At the PBEsol+DMFT level, orthorhombic YNi4Sn intermetallic (Cmmm) shows a highest long-lived on-site d-electron moment in the paramagnetic (PM) phase of 0.090 μ_B, a max. d-shell μ_inst of 1.003 μ_B and a quasiparticle mass renormalization of 1.417.
According to PBEsol+DMFT, Ti3ZnAl2 (P4/mmm) has a highest long-lived on-site d-electron moment in the paramagnetic (PM) phase of 0.362 μ_B, a max. d-shell μ_inst of 1.712 μ_B and a quasiparticle mass renormalization of 1.369.
According to PBEsol+DMFT, monoclinic CoFeHfMn2Si4Zr (P2) has a highest long-lived on-site d-electron moment in the paramagnetic (PM) phase of 2.354 μ_B and a max. d-shell μ_inst of 2.796 μ_B.
According to PBEsol+DMFT, cubic MnGa4 intermetallic (Im-3m) has a highest long-lived on-site d-electron moment in the paramagnetic (PM) phase of 0.681 μ_B, a max. d-shell μ_inst of 2.010 μ_B and a quasiparticle mass renormalization of 1.718.
At the PBEsol+DMFT level, tetragonal TaRhPtZn intermetallic (I-4m2) shows a highest long-lived on-site d-electron moment in the paramagnetic (PM) phase of 0.000 μ_B, a max. d-shell μ_inst of 1.190 μ_B and a quasiparticle mass renormalization of 1.026.
At the PBEsol+DMFT level, trigonal molybdenum boride Mo2B (P-31m) shows a highest long-lived on-site d-electron moment in the paramagnetic (PM) phase of 0.054 μ_B, a max. d-shell μ_inst of 1.741 μ_B and a quasiparticle mass renormalization of 1.109.
At the PBEsol+DMFT level, orthorhombic VWAgPt intermetallic (Pmmm) shows a highest long-lived on-site d-electron moment in the paramagnetic (PM) phase of 0.405 μ_B, a max. d-shell μ_inst of 1.913 μ_B and a quasiparticle mass renormalization of 1.205.
According to PBEsol+DMFT, rhombohedral cadmium iron silicide Cd2Fe3Si (R-3m) (+1.6% biaxial strain in the (0001) plane) has a highest long-lived on-site d-electron moment in the paramagnetic (PM) phase of 1.963 μ_B, a max. d-shell μ_inst of 2.368 μ_B and a quasiparticle mass renormalization of 5.320.
According to PBEsol+DMFT, YNi2Ga (R-3m) has a highest long-lived on-site d-electron moment in the paramagnetic (PM) phase of 0.047 μ_B, a max. d-shell μ_inst of 0.986 μ_B and a quasiparticle mass renormalization of 1.176.
At the PBEsol+DMFT level, BeMn3O6 (R3) shows a highest long-lived on-site d-electron moment in the paramagnetic (PM) phase of 4.809 μ_B and a max. d-shell μ_inst of 4.829 μ_B.
According to PBEsol+DMFT, cubic cobalt scandium nitride CoSc3N (Pm-3m) has a highest long-lived on-site d-electron moment in the paramagnetic (PM) phase of 0.862 μ_B, a max. d-shell μ_inst of 1.640 μ_B and a quasiparticle mass renormalization of 1.520.
According to PBEsol+DMFT, orthorhombic molybdenum carbide MoC (Cmcm) (at 8 GPa) has a highest long-lived on-site d-electron moment in the paramagnetic (PM) phase of 0.075 μ_B, a max. d-shell μ_inst of 1.718 μ_B and a quasiparticle mass renormalization of 1.075.
At the PBEsol+DMFT level, Ta2CrFe (Fm-3m) shows a highest long-lived on-site d-electron moment in the paramagnetic (PM) phase of 0.258 μ_B, a max. d-shell μ_inst of 1.771 μ_B and a quasiparticle mass renormalization of 1.298.
At the PBEsol+DMFT level, Sc2FeCuCo4C2 (I4/mmm) (at 4 GPa) shows a highest long-lived on-site d-electron moment in the paramagnetic (PM) phase of 0.368 μ_B, a max. d-shell μ_inst of 1.760 μ_B and a quasiparticle mass renormalization of 1.426.
According to PBEsol+DMFT, tetragonal ordered CoGa0.5Al0.5 (P4/mmm) has a highest long-lived on-site d-electron moment in the paramagnetic (PM) phase of 0.181 μ_B, a max. d-shell μ_inst of 1.343 μ_B and a quasiparticle mass renormalization of 1.443.
According to PBEsol+DMFT, Ba2TiCuN (P4/mmm) has a highest long-lived on-site d-electron moment in the paramagnetic (PM) phase of 1.059 μ_B, a max. d-shell μ_inst of 1.738 μ_B and a quasiparticle mass renormalization of 2.118.
According to PBEsol+DMFT, monoclinic MnFeIr6Al4 intermetallic (C2/m) has a highest long-lived on-site d-electron moment in the paramagnetic (PM) phase of 3.749 μ_B and a max. d-shell μ_inst of 3.884 μ_B.
At the PBEsol+DMFT level, monoclinic potassium lanthanum titanium oxide KLaTi2O6 (C2/m) (-2% uniaxial strain along [010]) shows a highest long-lived on-site d-electron moment in the paramagnetic (PM) phase of 0.030 μ_B and a max. d-shell μ_inst of 1.203 μ_B.
At the PBEsol+DMFT level, monoclinic rhodium silver telluride RhAgTe4 (P2/m) shows a highest long-lived on-site d-electron moment in the paramagnetic (PM) phase of 0.047 μ_B, a max. d-shell μ_inst of 1.149 μ_B and a quasiparticle mass renormalization of 1.018.
According to PBEsol+DMFT, cubic ZrNiCu4 intermetallic (F-43m) (on the lattice of ZrAuCu4) has a highest long-lived on-site d-electron moment in the paramagnetic (PM) phase of 0.077 μ_B, a max. d-shell μ_inst of 1.004 μ_B and a quasiparticle mass renormalization of 1.134.
According to PBEsol+DMFT, orthorhombic ordered Ti0.5Zr1.5Ga (Fmm2) has a highest long-lived on-site d-electron moment in the paramagnetic (PM) phase of 0.259 μ_B, a max. d-shell μ_inst of 1.638 μ_B and a quasiparticle mass renormalization of 1.092.
At the PBEsol+DMFT level, Ni2Ga2Ge (C2/m) shows a highest long-lived on-site d-electron moment in the paramagnetic (PM) phase of 0.024 μ_B, a max. d-shell μ_inst of 0.969 μ_B and a quasiparticle mass renormalization of 1.118.
At the PBEsol+DMFT level, tetragonal SrHfPd2 intermetallic (P4/mmm) shows a highest long-lived on-site d-electron moment in the paramagnetic (PM) phase of 0.014 μ_B, a max. d-shell μ_inst of 0.703 μ_B and a quasiparticle mass renormalization of 1.005.
According to PBEsol+DMFT, tetragonal V3Al intermetallic (P4/mmm) has a highest long-lived on-site d-electron moment in the paramagnetic (PM) phase of 0.247 μ_B, a max. d-shell μ_inst of 1.931 μ_B and a quasiparticle mass renormalization of 1.296.
According to PBEsol+DMFT, orthorhombic CuGeO3 (-0.5% uniaxial strain along [010]) (remark: not the ground state) has a highest long-lived on-site d-electron moment in the paramagnetic (PM) phase of 0.860 μ_B and a max. d-shell μ_inst of 0.940 μ_B.
At the PBEsol+DMFT level, cubic AgNi intermetallic (Pm-3m) shows a highest long-lived on-site d-electron moment in the paramagnetic (PM) phase of 0.437 μ_B, a max. d-shell μ_inst of 1.002 μ_B and a quasiparticle mass renormalization of 3.195.
According to PBEsol+DMFT, orthorhombic ErCoZn intermetallic (Imma) has a highest long-lived on-site d-electron moment in the paramagnetic (PM) phase of 0.224 μ_B, a max. d-shell μ_inst of 1.437 μ_B and a quasiparticle mass renormalization of 1.294.
At the PBEsol+DMFT level, hexagonal zirconium molybdenum nitride Zr5MoN6 (P-6m2) shows a highest long-lived on-site d-electron moment in the paramagnetic (PM) phase of 0.232 μ_B, a max. d-shell μ_inst of 1.701 μ_B and a quasiparticle mass renormalization of 1.075.
At the PBEsol+DMFT level, hexagonal potassium niobium sulfide KNbS2 (P-6m2) shows a highest long-lived on-site d-electron moment in the paramagnetic (PM) phase of 0.057 μ_B and a max. d-shell μ_inst of 1.658 μ_B.
According to PBEsol+DMFT, hexagonal palladium indium oxide PdInO2 (P6_3/mmc) has a highest long-lived on-site d-electron moment in the paramagnetic (PM) phase of 0.132 μ_B, a max. d-shell μ_inst of 0.894 μ_B and a quasiparticle mass renormalization of 1.498.
At the PBEsol+DMFT level, MgPdGa (P-6m2) shows a highest long-lived on-site d-electron moment in the paramagnetic (PM) phase of 0.010 μ_B, a max. d-shell μ_inst of 0.627 μ_B and a quasiparticle mass renormalization of 1.006.
According to PBEsol+DMFT, majindeite (Mg2Mo3O8) has a highest long-lived on-site d-electron moment in the paramagnetic (PM) phase of 0.000 μ_B and a max. d-shell μ_inst of 1.579 μ_B.